First-principles data

crystal	space group	method	remark	ΔHf [eV/atom]	experimental value
Ir3MgNb2	P4/mmm	r²SCAN+rVV10	-	-0.53	-
ordered Sn0.5Si0.25Ge0.25	Imm2	HSE06	-	0.09	-
CaWO4	I41/a	LDA	-	-2.97	formation enthalpy -1641 kJ/mol, or -2.835 eV/atom (tetragonal)
Co2NiTi	P4/mmm	MACE-MPA-0 (machine-learned potential)	-	-0.36	-
Mg2SeTe3Zn2	R3m	optB86b-vdW	-	-0.72	-
CaCuNiSi	P-6m2	SCAN+rVV10	doubtful: it includes the strain energy of another functional's geometry	-0.45	-
BiSbTe3	P21/m	PBEsol	-	-0.13	-
Ag3Pd	P63/mmc	LDA	doubtful: it includes the strain energy of another functional's geometry	-0.01	-
BaAgSi3	I4mm	r²SCAN	-	-0.20	-
ordered Si0.75Ge0.25S2	I-42m	r²SCAN+D3(BJ)	-	-0.70	-
N3ScV2	Immm	LDA	doubtful: it includes the strain energy of another functional's geometry	-1.90	-
CdI4Nb	C2/m	r²SCAN+D3(BJ)	-	-0.66	-
LiSe2Zr	P-3m1	r²SCAN-L	-	-1.47	-
BaFGaSi	P4/nmm	PET-MAD-S 1.6 (machine-learned potential)	-	-1.78	-
Mo5Ta	Cmmm	HSE06	doubtful: it includes the strain energy of another functional's geometry	-0.09	-
C4NbSi2W	P3m1	LDA	doubtful: it includes the strain energy of another functional's geometry	0.13	-